Simulation summary

At the binary-encounter-Bethe (BEB) theory on Hartree-Fock orbitals with an ωB97M-V threshold level, gaseous GaFCl (name: chlorofluorogallium) (remark: not checked against measurements) shows an electron impact energy at maximum σ_ion of 84 eV.

According to binary-encounter-Bethe (BEB) theory on Hartree-Fock orbitals with an ωB97M-V threshold, gaseous S2F10 (name: disulfur decafluoride) (remark: not checked against measurements; its ionization threshold is unsure) has an electron impact energy at maximum σ_ion of 130 eV.

According to binary-encounter-Bethe (BEB) theory on Hartree-Fock orbitals with an ωB97M-V threshold, gaseous tBuOH (name: tert-butanol) (remark: not checked against measurements) has an electron impact energy at maximum σ_ion of 80 eV.

According to binary-encounter-Bethe (BEB) theory on Hartree-Fock orbitals with an ωB97M-V threshold, gaseous c-C5F8 (name: octafluorocyclopentene) (remark: not checked against measurements) has an electron impact energy at maximum σ_ion of 122 eV.

According to binary-encounter-Bethe (BEB) theory on Hartree-Fock orbitals with an ωB97M-V threshold, gaseous MeOCH2CH2OMe (name: 1,2-dimethoxyethane) (remark: not checked against measurements) has an electron impact energy at maximum σ_ion of 84 eV.

At the binary-encounter-Bethe (BEB) theory on Hartree-Fock orbitals with an ωB97M-V threshold level, gaseous Me2S (name: dimethyl sulfide) (remark: not checked against measurements) shows an electron impact energy at maximum σ_ion of 68 eV.

At the binary-encounter-Bethe (BEB) theory on Hartree-Fock orbitals with an ωB97M-V threshold level, gaseous GeCl2 (name: germanium dichloride) (remark: not checked against measurements) shows an electron impact energy at maximum σ_ion of 65 eV.

According to binary-encounter-Bethe (BEB) theory on Hartree-Fock orbitals with an ωB97M-V threshold, gaseous Hhfac (name: hexafluoroacetylacetone (enol)) (remark: not checked against measurements) has an electron impact energy at maximum σ_ion of 114 eV.

According to binary-encounter-Bethe (BEB) theory on Hartree-Fock orbitals with an ωB97M-V threshold, gaseous n-C3F7OCH3 (name: heptafluoropropyl methyl ether) (remark: not checked against measurements) has an electron impact energy at maximum σ_ion of 118 eV.

At the binary-encounter-Bethe (BEB) theory on Hartree-Fock orbitals with an ωB97M-V threshold level, gaseous C2F6 (name: hexafluoroethane) (remark: not checked against measurements; its ionization threshold is unsure) shows an electron impact energy at maximum σ_ion of 130 eV.

At the binary-encounter-Bethe (BEB) theory on Hartree-Fock orbitals with an ωB97M-V threshold level, gaseous C5F12 (name: perfluoropentane) (remark: not checked against measurements; its ionization threshold is unsure) shows an electron impact energy at maximum σ_ion of 130 eV.